product complex of the gas-phase ligand exchange Ni(CH2CHCH2)Cp + Si2H6 → NiHCp + CH2CHCH2SiH2SiH3, singlet spin state
functional: r2SCAN-D4//ωB97X-D3(BJ)
remark: not checked against measurements
enthalpy minus the summed enthalpies of the isolated reactants, all at 298 K: -49.6 kJ mol⁻¹